Calculated properties

## model SiOCH: methylated a-SiO2, 2.8 Si-CH3 nm⁻², 1.4 OH nm⁻², reaction O-H* + HfCpCl3 → O-HfCl3* + CpH (HfCpCl3 = trichloro(cyclopentadienyl)hafnium), 1.45 nm² periodic slab, gas held at 10 Pa
transition-state theory on rev-vdW-DF2//r²SCAN+rVV10 results
remark: this method missed its lab check on sticking probabilities; one patch of a glass that a learned potential made; the slab may have a lower form; with estimated vibrations
lg(r_net / s⁻¹) per site, competing pathways excluded, T = 150 °C: -6.8
lg(r_net / s⁻¹) per site, competing pathways excluded, T = 250 °C: -5.9
lg(r_net / s⁻¹) per site, competing pathways excluded, T = 350 °C: -5.3
lg(r_net / s⁻¹) per site, competing pathways excluded, T = 450 °C: -4.8